DFT results

Calculations on the reaction Ru(chd)(CO)3* + O* → Ru(CO)3* + cyclo[CH(O)CH2CH2CHCHCH]* on Ru(10-15) (chd: 1,3-cyclohexadiene) with rev-vdW-DF2 (remark: this method puts whole depositions too far uphill) yield a reaction energy (each species adsorbed separately) of -0.33 eV.
Calculations on the reaction Si-O + H2 → Si-H + H-O of one molecule with one Si-O bond in amorphous Si2N2O network (one representative site, d(Si–O) = 1.65 Å, ∠Si–O–Si = 115°, attacked Si bound to 1 O + 3 N, leaving O to 2 Si) with r2SCAN on r2SCAN+rVV10 geometries (remark: the same calculation in r2SCAN+rVV10 missed its lab check on reaction energies; a learned potential made the glass; other bonds change too) yield a reaction energy (from the free gas and the empty glass, negative if favourable) of 2.34 eV.
Calculations on BHCl(a) → BCl(a) + H(a) on the Ir(111) facet with optB88-vdW//rev-vdW-DF2 (remark: not checked against measurements) yield a reaction energy (each species adsorbed separately) of -0.96 eV.
Calculations on CH3NC(CH3)(O)NCH3_ads → Me-amd_ads + O_ads on the (111) face of Ni (Me-amd: N,N'-dimethylacetamidinate) with rev-vdW-DF2 (remark: not checked against measurements) yield a reaction energy (each species adsorbed separately) of -1.27 eV.
With r2SCAN+rVV10//rev-vdW-DF2, we obtain for Rh(PF3)2* → Rh(PF3)* + PF3* on Si-terminated RhSi(011) (MnP-type, b < a < c) (remark: this method puts whole depositions too far uphill) a reaction energy (each species adsorbed separately) of 0.71 eV.
With rev-vdW-DF2, we obtain for BF3(a) → BF2(a) + F(a) on the Mo(110) facet (remark: not checked against measurements) a reaction energy (each species adsorbed separately) of 0.10 eV.
Calculations on the ligand transfer F* + AlCl3 → Cl* + AlFCl2, which hands Cl to a top Al atom (originally bonded to 3 O and 3 F) on fluorinated α-Al2O3(0001), with 15.3 F per nm² (1.37 nm² cell) with HSE06-D3(BJ)//r2SCAN+rVV10 (remark: not checked against measurements; a surface atom is also pulled from its site; the product has a lower form) yield a reaction energy (from the separated reactants to the separated products) of 2.54 eV and a desorption energy of the gaseous product of 1.77 eV.
With RPBE//rev-vdW-DF2, we obtain for the reaction of adsorbed H2 with adsorbed I to give adsorbed HI and adsorbed H on the Si-terminated (10-12) surface of TaSi2 (remark: not checked against measurements; the surface itself rearranges) a reaction energy (each species adsorbed separately) of 0.81 eV.
With r2SCAN+rVV10, we obtain for the reaction HfCl4 → HfCl3* + Cl* at a full inhibitor layer of 2,2,6,6-tetramethyl-3,5-heptanedione (enol) (bound by Hthd → C11H19O2* + ½ H2; 1.3 per nm²) on bare W(110) (1.48 nm² cell) (remark: not checked against measurements) a reaction energy (from the separated reactants to the adsorbed products) of -1.48 eV.
Calculations on CHCHC* → CCHC* + H* on Rh(111) precovered with 7.9 O/nm² (lateral cell area: 1.01 nm²) with optB88-vdW//rev-vdW-DF2 (remark: not checked against measurements; the layer rearranges into a higher form than its reference, and a lower one may exist; the search may have missed a lower arrangement of the layer) yield a reaction energy (each species adsorbed separately) of 0.75 eV.
Calculations on the reaction CH2CNCH2* → CH2NC* + CH2* on Si-terminated CoSi2(111) with rev-vdW-DF2 (remark: not checked against measurements) yield a reaction energy (each species adsorbed separately) of 0.19 eV.
With rev-vdW-DF2//r2SCAN+rVV10, we obtain for the etch step (*Si)2SiCl2 + F(g) → (*Si)SiCl2F + *Si• (F• breaking the Si-Si back bond; once the site has reacted with 1 Cl2) on Si(111) terminated with one Cl per outermost Si atom (A = 1.15 nm² per surface cell) (remark: not checked against measurements; an adsorbed atom starts beneath the surface; includes the strain of a crowded layer; other bonds change too) a reaction energy (from the separated reactants to the product) of -4.88 eV.
Calculations on the reaction O-Ru(EtCp)* + H2O + H2O → O-Ru(OH)* + EtCpH + H2O (co-reactant's ligand exchange; following O-H* + Ru(EtCp)(dmpd) → O-Ru(EtCp)* + Hdmpd; the grafted Ru is bonded to one O and one OH of the surface; dmpd = 2,4-dimethylpentadienyl) on α-cristobalite SiO2(101) with 4.9 single Si-OH groups per nm² (lateral cell area of 1.63 nm²) with HSE06-D3(BJ)//r2SCAN+rVV10 (remark: not checked against measurements; other bonds change too) yield a reaction energy (from the separated reactants to the separated products) of 2.30 eV.
Calculations on the reaction [C4H10N]* + HfCl4 → Cl* + [C4H10N]HfCl3 at a full inhibitor layer of butylamine (bound by BuNH2 + OH* → C4H10N* + H2O; 4.2 per nm²), less one molecule per cell, on a-HfO2 with a surface OH coverage of 6.7 per nm² (slab cell with a surface area of 1.19 nm²) with rev-vdW-DF2//r2SCAN+rVV10 (remark: not checked against measurements; in the adsorbed product the ligand only bridges to the surface; one patch of a glass that a learned potential made) yield a reaction energy (from the separated reactants to the adsorbed products) of -1.19 eV.
Calculations on the reaction C4H12NSi* + H2 → C4H13NSi + H* at a full inhibitor layer of bis(dimethylamino)dimethylsilane (bound by SiMe2(NMe2)2 + H* → SiC4H12N* + C2H7N; 3.1 per nm²) on a-Ta2O5 with a surface OH coverage of 4.7 per nm² (slab cell with a surface area of 1.27 nm²) with r2SCAN+rVV10 (remark: this method missed its lab check on layers' densities and losses; one patch of a glass that a learned potential made; the slab has a lower form) yield a reaction energy (from the separated reactants to the separated products) of 1.45 eV.
Calculations on the reaction CH2CC* → CH2* + C2* on N-terminated ε-TaN(10-11) with rev-vdW-DF2 (remark: not checked against measurements) yield a reaction energy (each species adsorbed separately) of 0.00 eV.